NaCl-type Al0.83Sc0.17N with La substituting 8.33% of the cations, fully relaxed, single Al36Sc8La4N48 SQS
functional: PBEsol
remark: the same calculation in r2SCAN+rVV10 missed its lab check
relative energy (wurtzite phase = 0): 237.3 meV per formula unit